DFT results

When the neutral V(O) defect (next to 2 Pt and 1 Ru) in RuPtO4 (P2_1/c) (24 atoms per supercell, pure elements as reference) is calculated with PBEsol, the E_f is 2.50 eV.

We ran r2SCAN+D4 on Ba4SbBiO (I4mm) and found that its enthalpy of formation is -1.76 eV/atom.

We ran r2SCAN on the Ge(Al) defect (site 4 of 4) in TiNb2Al9 (Fmmm) (1 of 27 replaced) and found that its a is 5.418 Å, its lattice parameter b is 8.560 Å, its unit-cell edge length c is 16.25 Å, its avg. dopant–NN distance (12 neighbors) is 2.833 Å and its volume change per atom is -0.234 %.

When MnCoNi2 (I4/mmm) is calculated with LDA, the density of states N(E) averaged over approximately EF ± 0.2 eV is 1.560 states/eV per atom, the Fermi velocity averaged over the Fermi surface is 1.834 10⁵ m/s, the degree of spin polarisation around EF is 24.17 % and the maximum local spin moment is 2.308 μ_B.